Computed values

The (100) surface of Fe3Ir in Pmmn (4.0 Å film) was studied in PBEsol+DMFT, where its largest lasting moment of a d shell in the paramagnet equals 2.284 μB and its largest instantaneous moment of a d shell equals 2.649 μB.
A N dopant on a S site (N_S) in Ba2Ca2SbBiS in I4mm (1 in 5) was studied in optB88-vdW (remark: doubtful: it includes the strain energy of another functional's geometry), where its substitution energy equals 1.80 eV.
A Ga dopant on a Sn site (Ga_Sn) in SnPtS2Te2 in P3m1 (25% Ga) was studied in r2SCAN+rVV10, where its density of states within about 0.4 eV of the Fermi level equals 0.198 states/eV per atom.
A (11-20) film of Sc2SiS (about 7 Å thick ({110} on the underlying cubic axes)) was studied in HSEsol+SOC, where its work function equals 4.00 eV.
The (100) surface of niobium selenide NbSe4 in P4/mcc (11.8 Å film) was studied in r2SCAN, where its calculated band gap equals 0.00 eV.
Within r2SCAN, the (110) surface of Pd8AgGa2 in C2/m (7.6 Å film) is found to have a density of states within about 0.2 eV of the Fermi level of 0.469 states/eV per atom.
Within HISS, a neutral Zr-on-Mo antisite defect (Zr_Mo) in titanium zirconium molybdenum carbide Ti2Zr2MoC5 in R3m (40-atom cell) is found to have a density of states within about 0.4 eV of the Fermi level of 0.158 states/eV per atom.
Within r2SCAN+SOC, the barium indium germanide Ba3In2Ge2 in Immm (remark: doubtful: it includes the strain energy of another functional's geometry) is found to have a formation energy of -0.66 eV per atom.
Within HISS, the (11-20) surface of potassium uranium fluoride KUF6 in R-3 (11.5 Å film) is found to have a largest spin moment on one atom of 0.854 μB.
the palladium selenide Pd3Se in Cmcm was studied in PBEsol, where its formation energy equals -0.18 eV per atom.
Within r2SCAN+D4, a 2D slab of In3SeF7 in P3m1 (2 layers) (remark: doubtful) is found to have an ionization potential of 7.62 eV.
Within SOGGA, the Ba-Pt-Ga compound Ba3Pt7Ga2 in C2/m is found to have a density of states within about 0.4 eV of the Fermi level of 0.395 states/eV per atom.
Within r2SCAN, the manganese titanium sulfide Mn2TiS4 in C2/m is found to have a density of states within about 0.2 eV of the Fermi level of 0.324 states/eV per atom, a spin polarisation near the Fermi level of 47.91 % and a largest spin moment on one atom of 4.260 μB.
Within r2SCAN, a neutral La vacancy in LaNiSiN in P4/nmm (32-atom cell) is found to have a mean outward shift of the defect site's first shell of neighbours of 0.143 Å and a largest shift of a host atom of 0.182 Å.
Within r2SCAN, the (110) surface of Ti-Fe compound Ti4Fe in I4/m (15.0 Å film) is found to have a surface energy of 1.91 J/m².
A Te dopant on a Bi site (Te_Bi) in Y4Sb3Bi in Pm-3m (1 in 4) was studied in r2SCAN (remark: doubtful), where its substitution energy equals -1.25 eV.
the V-Cr compound V3Cr5 in P4/mmm was studied in MS-B86bl, where its calculated band gap equals 0.00 eV.
A neutral Ti vacancy (next to 4 C and 2 N) in Hf3Ti2C2N3 in Imm2 (50-atom cell) was studied in optB88-vdW, where its density of states within about 0.4 eV of the Fermi level equals 0.262 states/eV per atom.
Ni7PtCu in Fmm2 was studied in r2SCAN, where its net magnetic moment equals 0.60 μB per atom.
yttrium fluoride in P-3c1 was studied in ωB97X, where its calculated widest gap near the Fermi level equals 15.55 eV and its calculated gap between filled and empty levels equals 15.55 eV.
Within HISS, the (110) surface of Mg-Gd-Ni compound Mg3Gd2Ni2 in Cmmm (7.6 Å film) is found to have a calculated band gap of 0.00 eV.
Within HSE06, a (110) film of Sc3Pd2Zn (about 9 Å thick, with Au for the outermost Pd) is found to have a work function of 3.75 eV.
Within r2SCAN, a neutral La-on-Ca antisite defect (La_Ca) in calcium lanthanum telluride CaLa3Te4 in P63/mmc (64-atom cell, from the pure elements) is found to have a formation energy of 0.06 eV.
Fe substituting for In (site 1 of 8) in In2PAs in Cm (1 in 16) was studied in r2SCAN+rVV10 (remark: doubtful: it includes the strain energy of another functional's geometry), where its substitution energy equals 1.45 eV.
A Pb dopant on a Sn site (Pb_Sn) in a sheet of tin platinum selenide SnPt2Se6 (1 in 4) was studied in revTPSS (remark: doubtful: it includes the strain energy of another functional's geometry), where its substitution energy equals 1.13 eV.
PbGe5Se6 in P-62m was studied in HSE06, where its formation energy equals -0.07 eV per atom.
Within PBEsol, a C dopant on an O site (C_O) (4-fold site) in monoclinic yttrium niobate (1 in 16) is found to have a net spin moment of the cell of 2 μB and a largest spin moment on one atom of 0.965 μB.
The (11-20) surface of indium telluride In3Te in R-3m (8.2 Å film) was studied in TM (remark: doubtful: it includes the strain energy of another functional's geometry), where its surface energy equals 0.42 J/m².
Within PBEsol, a neutral Cu-on-Rh antisite defect (Cu_Rh) in Rh-Au-Cu compound RhAuCu4 in F-43m (24-atom cell) is found to have a density of states within about 0.4 eV of the Fermi level of 0.467 states/eV per atom.
A neutral Pd-on-In antisite defect (Pd_In) in Rh-Pd-In compound RhPdIn2 in P4/mmm (32-atom cell) was studied in r2SCAN, where its density of states within about 0.4 eV of the Fermi level equals 0.417 states/eV per atom.
Within r2SCAN, the (001) surface of Hf5Bi4 in I4/m (7.6 Å film) is found to have a work function of 4.27 eV.
Within HSE06, a neutral P-on-Sb antisite defect (P_Sb) (site 2 of 2) in Al7P2As3Sb2 in R3m (56-atom cell, from the pure elements) (remark: doubtful: it includes the strain energy of another functional's geometry) is found to have a formation energy of -1.10 eV.